First-principles data

At the optB88-vdW//rev-vdW-DF2 level, the dissociation of adsorbed CH3C(O)2CHC(CH)O into adsorbed CH3C(O)2CC(CH)O and H on Ru(10-15) (remark: the same calculation in rev-vdW-DF2 missed its lab check) shows a barrier height from the adsorbed reactant to the transition state of 0.58 eV.
According to optB88-vdW//rev-vdW-DF2, the reaction MoCp(CO)2(NO)* → Mo(CO)2(NO)* + (Cp)* on Mo(110) precovered with 1.7 (Cp) per nm² (lateral cell area: 1.75 nm²) (remark: the same calculation in rev-vdW-DF2 missed its lab check on clean surfaces' barriers; an adsorbed state may be short-lived; it may split as it lands; the barrier may be too high, as the path starts above the reactants' lowest state) has a barrier height from the adsorbed reactant to the transition state of 2.93 eV.
According to optB88-vdW//rev-vdW-DF2, CH3NC* -> CH2NC* + H* on RhSi(011) with the MnP structure, Si-terminated, in the b < a < c setting (remark: the same calculation in rev-vdW-DF2 missed its lab check) has a barrier height from the adsorbed reactant to the transition state of 1.25 eV.
According to rev-vdW-DF2, the reaction AlBrCl2* → AlBrCl* + Cl* on Al/Sc-terminated Al3Sc(111) (remark: this method missed its lab check) has a barrier height from the adsorbed reactant to the transition state of 0.19 eV and a transition-state energy referenced to the vapor-phase reactant of -1.77 eV.
According to rev-vdW-DF2, the reaction Ir(MeCp)(cod)* → Ir(MeCp)* + cod* on Ir(211) (cod: 1,5-cyclooctadiene) (remark: this method missed its lab check; DFT didn't follow the whole path; an earlier saddle may be higher) has a barrier height from the adsorbed reactant to the transition state of 0.78 eV and a transition-state energy referenced to the vapor-phase reactant of -3.58 eV.
According to rev-vdW-DF2, the dissociation of adsorbed CH3N(C)CH2CNCH2 into adsorbed CH3N(C)CH2CNCH and H on Ni(111) (remark: this method missed its lab check) has a barrier height from the adsorbed reactant to the transition state of 0.54 eV.
At the RPBE//rev-vdW-DF2 level, the dissociation of adsorbed CH3CHCH into adsorbed CH3CCH and H on W(110) (remark: the saddle is mainly another motion than the bond's breaking) shows a barrier height from the adsorbed reactant to the transition state of 0.05 eV.
According to optB88-vdW//rev-vdW-DF2, the transfer of one H atom from adsorbed cyclo[CH2CHCHCHCHCH] to the Rh(111) surface to leave adsorbed C6H6 (remark: the same calculation in rev-vdW-DF2 missed its lab check) has a barrier height from the adsorbed reactant to the transition state of 0.43 eV.
According to rev-vdW-DF2, CH3C(CH3)N* → CH3C(CH2)N* + H* on the Al-terminated Al3Ta(110) surface (remark: this method missed its lab check) has a barrier height from the adsorbed reactant to the transition state of 1.06 eV.
According to RPBE//rev-vdW-DF2, the reaction Rh(CH2CHCH)(CO)2* → Rh(CO)2* + CH2CHCH* on Al/Rh-terminated RhAl(110) (remark: the saddle has no imaginary mode on a rigid slab) has a barrier height from the adsorbed reactant to the transition state of 0.64 eV.
According to optB88-vdW//rev-vdW-DF2, the reaction SiHOCH(CH2N(CH3)2)(CH3)* → dmap* + SiH* on Ni-terminated δ-Ni2Si(100) (axes b < a < c) (dmap: 1-dimethylamino-2-propoxide) (remark: the same calculation in rev-vdW-DF2 missed its lab check) has a barrier height from the adsorbed reactant to the transition state of 1.03 eV.
According to optB88-vdW//rev-vdW-DF2, CHC(ads) → C2(ads) + H(ads) on Si-terminated tetragonal MoSi2(112) (remark: the same calculation in rev-vdW-DF2 missed its lab check) has a barrier height from the adsorbed reactant to the transition state of 2.03 eV.
At the RPBE//rev-vdW-DF2 level, loss of one H atom from adsorbed CH3CH(CH3)OH to the surface, forming CH3CH(CH3)O* and H*, on Si-terminated TiSi2 (C54) (111) shows a barrier height from the adsorbed reactant to the transition state of 0.55 eV and a transition-state energy referenced to the vapor-phase reactant of 0.61 eV.
According to rev-vdW-DF2, the reaction Ti(N(CH3)2)(NH2)(Cp)* → Ti(N(CH3)2)(Cp)* + NH2* on N/Ti-terminated TiN(100) (remark: this method missed its lab check) has a barrier height from the adsorbed reactant to the transition state of 1.39 eV.
According to r²SCAN+rVV10//rev-vdW-DF2, the reaction HI* → H* + I* on Al-terminated Al3Ti(110) (remark: the same calculation in rev-vdW-DF2 missed its lab check; the saddle has no imaginary mode on a rigid slab; the top lies below the separated reactants or products) has a barrier height from the adsorbed reactant to the transition state of -0.01 eV and a transition-state energy referenced to the vapor-phase reactant of -0.29 eV.
According to RPBE//rev-vdW-DF2, scission of CH2CH* into C2H2* and H* on the (011) face of PtSi terminated by Si (axes b < a < c) has a barrier height from the adsorbed reactant to the transition state of 1.65 eV.